RbMg(CO$_{3}$)$_{2}$ (space group #15); r²SCAN; Rb 4p orbital occupancy per atom 6.0; occupied Rb 4p band center relative to the Fermi level -8.92 eV; C 2p orbital occupancy per atom 1.3; occupied C 2p band center relative to the Fermi level -6.08 eV; O 2p orbital occupancy per atom 4.8; occupied O 2p band center relative to the Fermi level -3.38 eV
CeNiSn (space group #194); r²SCAN; DOS(E$_{F}$) (with SOC) 1.19 per eV per atom
Ti2NiPdCu2Ga2 (space group P-4m2); r²SCAN; volume-normalised absorption cross-section of a small spherical particle in water over 400–700 nm 12 μm²/μm³; volume-normalised absorption cross-section of a small spherical particle in water over 700–1350 nm 5.3 μm²/μm³
Fe$_{2}$Ni$_{5}$Ir$_{2}$ (space group #12), 193Ir Mössbauer parameters; r²SCAN; Ir isomer shift relative to Ir metal 0.74 mm/s
MgCo$_{2}$Ga$_{2}$ (space group #127); r²SCAN; worst-axis ρ$_{0λ}$ 37.9 ×10⁻¹⁶ Ω m²
CaCuMgF$_{6}$ (space group #15); r2SCAN+U; convex hull distance ΔE$_{hull}$ 46 meV per atom; crystallographic density D$_{x}$ 3.52 g/cm^3
ordered MgIn$_{0.5}$Al$_{0.5}$ (space group #47); r²SCAN; electric field gradient V$_{zz}$ at Mg 0.02 ×10²¹ V/m²; electric field gradient V$_{zz}$ at In 3.10 ×10²¹ V/m²; EFG asymmetry parameter η at the In site 0.69; size of the In NMR quadrupolar coupling C$_{Q}$ 57.9 MHz; highest NQR transition frequency for In 9.26 MHz; electric field gradient V$_{zz}$ at Al -0.82 ×10²¹ V/m²
Na$_{2}$ReN$_{3}$ (space group #36); r²SCAN; bandgap (r2SCAN, SOC not included) 1.94 eV
B2 CoAl (space group Pm-3m); r²SCAN; largest sphere-integrated spin magnetisation 0.59 Bohr magnetons
Ca$_{2}$MnPd$_{3}$As$_{4}$ (space group #115); r²SCAN; crystallographic density D$_{x}$ 6.55 g/cm^3
Cu2NiF6 (space group C2/c); r2SCAN+U; Cu 3d orbital occupancy per atom 9.1; VBM-referenced center of mass of the occupied Cu 3d partial DOS -2.81 eV; Ni 3d orbital occupancy per atom 8.1; VBM-referenced center of mass of the occupied Ni 3d partial DOS -1.49 eV; F 2p orbital occupancy per atom 5.7; VBM-referenced center of mass of the occupied F 2p partial DOS -2.91 eV
FeTi$_{6}$S$_{12}$ (space group #12); r²SCAN (remark: metallic, and in good metals electrons carry most of the heat); B/G ratio 1.33; compressional wave velocity 5.59 km/s; shear-wave speed c$_{s}$ 3.42 km/s; average sound velocity 3.78 km/s; Debye temp. 425 K; minimum lattice contribution to the thermal conductivity 0.99 W/m-K
starovaite (KCu$_{5}$V$_{3}$O$_{13}$); r²SCAN; ΔH$_{f}$ -1.72 eV per atom
C$_{6}$H$_{15}$SSb (space group #159); r2SCAN+rVV10; ΔE(VB1–VB2) 0.00 eV
PbAs$_{2}$I$_{8}$ (space group #2); r2SCAN+rVV10; electric field gradient V$_{zz}$ at Pb 12.7 ×10²¹ V/m²; EFG asymmetry parameter η at the Pb site 0.55; electric field gradient V$_{zz}$ at As -9.43 ×10²¹ V/m²; EFG asymmetry parameter η at the As site 0.83; size of the As NMR quadrupolar coupling C$_{Q}$ 70.9 MHz; highest NQR transition frequency for As 39.3 MHz
Mg$_{14}$NiVO$_{16}$ (space group #47); r2SCAN+U; atomic volume 9.3 A^3/atom